Computed values

Task: estimate the PBE0 result for BaCa(O2)2 in No. 2.
Answer: magnetic moment 0.00 μB/atom